Simulation summary

| crystal | case | method | remark | result |
|---|---|---|---|---|
| low-density non-crystalline InGaZnO4 (mass density 5.24 g/cm³) | In atom (bonded to 5 O at 2.04 to 2.29 Å), defect-free, melt-quenched sample 3 | HSE06 on r2SCAN geometries | such values missed their lab check, which had only other elements; a learned potential made the glass; the sign means little, as η is near 1 | nuclear quadrupole interaction constant C_Q(¹¹⁵In) 152 MHz |
| amorphous In-Ga-Zn oxide (In:Ga:Zn = 2:1:1) | In atom (with a share of the trapped electrons; neighbours O at 2.17, 2.21, 2.25 and 2.26 Å; nearest metal Ga at 2.75 Å; 1.69 Å from the defect) at an O vacancy (charge 0; the missing O was bonded to 1 In, 1 Ga and 1 Zn; nearest metals Ga at 1.5 Å, In at 1.7 Å, Zn at 2.0 Å, Ga at 3.1 Å and Zn at 3.5 Å) | LAK on r2SCAN geometries | such values missed their lab check, which had only other elements; a learned potential made the glass | nuclear quadrupole interaction constant C_Q(¹¹⁵In) 243 MHz; quadrupolar asymmetry parameter ηQ 0.68 |
| amorphous InGaZnO_x (In/Ga/Zn molar ratio 4/1/1) | In atom (bonded to 5 O at 2.07 to 2.27 Å), defect-free, melt-quenched sample 1 | r2SCAN meta-GGA | such values missed their lab check, which had only other elements; a learned potential made the glass | nuclear quadrupole interaction constant C_Q(¹¹⁵In) 230 MHz; quadrupolar asymmetry parameter ηQ 0.59 |
| amorphous InGaZnO_x (In/Ga/Zn molar ratio 3/1/2) | In atom (bonded to 6 O; 3.39 Å from the defect) at an O vacancy holding two H (charge 0; as two H on metals; the missing O was bonded to 2 In and 1 Ga; nearest metals Ga at 1.8 Å, In at 2.1 Å, In at 2.4 Å, Ga at 3.4 Å and Zn at 3.5 Å) | LAK on r2SCAN geometries | such values missed their lab check, which had only other elements; a learned potential made the glass | nuclear quadrupole interaction constant C_Q(¹¹⁵In) 266 MHz |
| amorphous InGaZnO_x (In/Ga/Zn molar ratio 5/1/3) | In atom (neighbours O at 2.11, 2.14, 2.21, 2.25 and 2.27 Å; H at 2.00 Å; nearest metal Ga at 3.19 Å; 2.0 Å from the defect) at interstitial H (charge -1; as H on metal; nearest metals In at 2.0 Å, In at 2.1 Å, In at 2.3 Å, Zn at 2.8 Å and Ga at 3.4 Å) | LAK on r2SCAN geometries | such values missed their lab check, which had only other elements; a learned potential made the glass; usually not the lowest form at this charge | nuclear quadrupole interaction constant C_Q(¹¹⁵In) 181 MHz; quadrupolar asymmetry parameter ηQ 0.42 |
| amorphous InGaZnO_x (In/Ga/Zn molar ratio 10/1/1) | In atom (bonded to 6 O at 2.12 to 2.38 Å), defect-free, melt-quenched sample 2 | r2SCAN with semicore states | such values missed their lab check, which had only other elements; a learned potential made the glass | nuclear quadrupole interaction constant C_Q(¹¹⁵In) -154 MHz |
| non-crystalline In-Zn oxide of metal composition In:Zn = 1:1 | In atom (bonded to 6 O; 2.57 Å from the defect) at interstitial H (charge -1; as a hydroxyl; nearest metals In at 2.6 Å, In at 2.6 Å, Zn at 2.7 Å, In at 2.7 Å and In at 2.9 Å) | LAK on r2SCAN geometries | such values missed their lab check, which had only other elements; a learned potential made the glass; it may ionize in a larger cell; metals trap two of the electrons, and in HSE06 such forms are almost never as stable as charge +1 | nuclear quadrupole interaction constant C_Q(¹¹⁵In) 247 MHz |
| amorphous In-Ga-Zn oxide (In:Ga:Zn = 2:2:1) | In atom (bonded to 6 O; 3.84 Å from the defect) at interstitial H (charge +1; as a hydroxyl; nearest metals Ga at 2.3 Å, Ga at 2.4 Å, Ga at 2.6 Å, Zn at 2.7 Å and In at 2.7 Å) | HSE06 on r2SCAN geometries | such values missed their lab check, which had only other elements; a learned potential made the glass | nuclear quadrupole interaction constant C_Q(¹¹⁵In) 136 MHz |